DFT results

| crystal | space group | case | functional | result |
|---|---|---|---|---|
| NaCl-type strontia | - | +1.6% biaxial strain in the (001) plane, other dimensions held | PET-OMat-S (machine-learned potential) | strain energy 5.358 meV per atom; mean in-plane stress σ∥ (positive = tensile) 2.913 GPa |
| Ga2SeS | R3m, No. 160 | +1% uniaxial strain along [1-100] | DFT-LDA | strain energy 0.690 meV per atom; axial stress under uniaxial loading (tensile positive) 1.030 GPa |